Simulation summary

| Compound | Space group | Method | Partial DOS of Lu 5d states at EF per eV and Lu atom | Partial DOS of Lu 4f states at EF per eV and Lu atom | Partial DOS of Ru 4d states at EF per eV and Ru atom | Partial DOS of B 2p states at EF per eV and B atom |
|---|---|---|---|---|---|---|
| Ru4LuB4 | I41/acd, #142 | r2SCAN | 0.60 | 0.012 | 1.27 | 0.22 |